At the DFT (r2SCAN) level, Li2Cu3Ni3 in No. 69 shows an enthalpy of formation of 0.06 eV/atom.

According to PBEsol+SOC, RbY2AgS4 in No. 187 has an enthalpy of formation of -1.60 eV/atom.

According to hybrid DFT (HSE06), ZrCuAg2 in No. 139 has an enthalpy of formation of 0.07 eV/atom.

According to DFT (r2SCAN), InTiGa2 in P4/mmm has an enthalpy of formation of -0.19 eV/atom.

According to r2SCAN+SOC, Au3Cd2 in No. 139 (remark: doubtful: it includes the strain energy of another functional's geometry) has an enthalpy of formation of -0.16 eV/atom.

At the PET-OMat-S (machine-learned potential) level, Al3Co2 in No. 164 shows an enthalpy of formation of -0.45 eV/atom.

According to DFT (PBEsol), Rb2MgSnSe4 in I-4 has an enthalpy of formation of -0.95 eV/atom.

At the DFT (LDA) level, Hf2NbIrO8 in No. 35 (remark: doubtful: it includes the strain energy of another functional's geometry) shows an enthalpy of formation of -2.97 eV/atom.

At the rVV10 level, CaMgBiI in No. 166 shows an enthalpy of formation of -1.07 eV/atom.

At the DFT (PBEsol) level, NbTi2C2 in No. 166 shows an enthalpy of formation of -0.75 eV/atom.

At the r2SCAN+D3(BJ)-ATM level, HfBC in No. 194 shows an enthalpy of formation of -0.36 eV/atom.

At the DFT (r2SCAN) level, Al6SbAs5 in No. 8 shows an enthalpy of formation of -0.28 eV/atom.

According to r2SCAN-L, Ba2CaNbS6 in C2/m (remark: doubtful: it includes the strain energy of another functional's geometry) has an enthalpy of formation of -1.72 eV/atom.

According to MS1, Y2SbO2 in No. 139 has an enthalpy of formation of -2.86 eV/atom.

According to PET-OMAD-S (machine-learned potential), K2NaLiZn2Te4 in No. 21 has an enthalpy of formation of -0.76 eV/atom.

At the SevenNet-0 (machine-learned potential) level, CuInAl3GaSe8 in No. 160 shows an enthalpy of formation of -0.64 eV/atom.